Computed values

DFT (PBEsol) run on Fr2AsCl5 (space group No. 107) finished: second-order elastic constant C13 = 8.12 GPa, second-order elastic constant C33 = 16.80 GPa, second-order elastic constant C44 = 6.50 GPa, ν_VRH = 0.280, longitudinal sound velocity v_l (polycrystalline) = 2.050 km s⁻¹, aggregate shear-wave velocity V_S = 1.133 km s⁻¹
DFT (PBEsol) run on TiZn2Sb (space group I-4m2) finished: second-order elastic constant C13 = 55.47 GPa, second-order elastic constant C33 = 197.7 GPa, second-order elastic constant C44 = 63.15 GPa, Drude plasma energy ħω_p averaged over directions = 3.767 eV, Drude ħω_p (ab-plane component) = 4.022 eV, c-axis Drude plasma frequency = 3.196 eV
DFT (PBEsol) run on BeZn5Se6 (beryllium zinc selenide) (space group No. 156) finished: second-order elastic constant C13 = 38.33 GPa, second-order elastic constant C33 = 134.6 GPa, second-order elastic constant C44 = 25.32 GPa, ν_VRH = 0.304, longitudinal sound velocity v_l (polycrystalline) = 4.520 km s⁻¹, aggregate shear-wave velocity V_S = 2.400 km s⁻¹
HISS run on La2AsS (space group No. 123) finished: second-order elastic constant C13 = 25.85 GPa, second-order elastic constant C33 = 193.6 GPa, second-order elastic constant C44 = 34.13 GPa, ν_VRH = 0.248, longitudinal sound velocity v_l (polycrystalline) = 4.997 km s⁻¹, aggregate shear-wave velocity V_S = 2.893 km s⁻¹